Computed values

With PBE+D3, we obtain for a (100)-oriented surface of Ge3Si2C in Imm2 (film 7.2 angstroms in thickness) a DOS within ~0.2 eV of EF of 0.215 states/eV per atom. Calculations on a (010)-oriented surface of Hf4CN in Cmmm (film 15.2 angstroms in thickness) with GGA-PBE yield a DOS within ~0.2 eV of EF of 0.629 states/eV per atom.